Computed values

1. rhombohedral In2NP (R3m), (0001) plane strained biaxially by +2%, remaining dimensions unchanged: WC strain energy per atom 9.169 meV per atom, mean in-plane stress (negative in compression) 3.406 GPa
2. trigonal InGaPAs (P3m1), [0001] axis strained uniaxially by +2.25%: LDA strain energy per atom 5.034 meV per atom, uniaxial stress (tension positive) 3.024 GPa
3. orthorhombic TiTaNbN3 (Imm2), strained +3.6% in shear between [010] and [100]: PET-OMat-S (machine-learned potential) strain energy per atom 3.525 meV per atom, τ_shear 2.983 GPa
4. trigonal Ga3Al2InN3P3 (P31m), +1.5% (11-20) biaxial strain: PBE strain energy per atom 3.787 meV per atom, mean in-plane stress (negative in compression) 2.596 GPa
5. trigonal Cd5HgS3Te3 (P3m1), +2% (11-20) biaxial strain: r2SCAN strain energy per atom 4.495 meV per atom, mean in-plane stress (negative in compression) 1.353 GPa
6. monoclinic CdZn3S4 (Pm), -1.6% (100) biaxial strain: PET-OMat-S (machine-learned potential) strain energy per atom 4.334 meV per atom, mean in-plane stress (negative in compression) -2.054 GPa
7. 4H-SiC, -2.4% (0001) biaxial strain: PET-OMat-S+D3(BJ) (machine-learned potential) strain energy per atom 23.42 meV per atom, mean in-plane stress (negative in compression) -15.83 GPa
8. tetragonal CoNiSi4 (P4/mmm), -1% (001) biaxial strain: GFN1-xTB (tight binding) strain energy per atom 0.407 meV per atom, mean in-plane stress (negative in compression) -0.830 GPa